When MnSn4 [I4/mmm] is calculated with r2SCAN+rVV10, the CIELAB L* is 84, the lowest of the three principal plasma energies is 6.23 eV and the plasmonic figure of merit −ε′/ε″ at 1550 nm is 1.21.